At the transition-state theory on HSE06-D3(BJ)//r2SCAN+rVV10 level, the reaction O-[C4H12NSi]* + Ru(EtCp)(NC4H4) → O-Ru(NC4H4)* + [C4H12NSi]EtCp (Ru(EtCp)(NC4H4) = (ethylcyclopentadienyl)(pyrrolyl)ruthenium) at a full inhibitor layer of bis(dimethylamino)dimethylsilane (bound by SiMe2(NMe2)2 + H* → SiC4H12N* + C2H7N; 2.1 per nm²), less one molecule per cell, on a-SiO<sub>2</sub> with a surface OH coverage of 4.1 per nm² (lateral cell area 1.45 nm², under 10 Pa of gas) (remark: not checked against measurements; from a constrained structure, not a true saddle; one patch of a glass that a learned potential made; the reference layer relaxed to a lower form; the slab has a lower form; with estimated vibrations) shows a log10 of the surface reaction rate constant relative to the adsorbed state, k in s⁻¹, T = 250 °C of -38.9.

According to transition-state theory on HSE06-D3(BJ)//r2SCAN+rVV10, the reaction [C5H7O2]* + HfCp(OMe)3 → OMe* + [C5H7O2]Hf(C5H5)(OMe)2 (HfCp(OMe)3 = (cyclopentadienyl)trimethoxohafnium) at a full inhibitor layer of acetylacetone (enol) (bound by Hacac + NH2* → C5H7O2* + NH3; 3.4 per nm²), less one molecule per cell, on amorphous Si3N4 with 4.3 NH2 and 4.3 NH per nm² (1.16 nm² cell, gas at 10 Pa) (remark: not checked against measurements; an unconfirmed saddle; its edge-sharing tetrahedra may be unusually reactive; one patch of a glass that a learned potential made; the slab has a lower form; with estimated vibrations) has a log10 of the surface reaction rate constant relative to the adsorbed state, k in s⁻¹, T = 250 °C of -14.6.